First-principles data

Compound & Symmetry & Theory & Formation energy from the elements [eV/atom] \\
\hline
NaRhGa & P4/nmm, No. 129 & MACE-MPA-0 (machine-learned potential) & -0.4 \\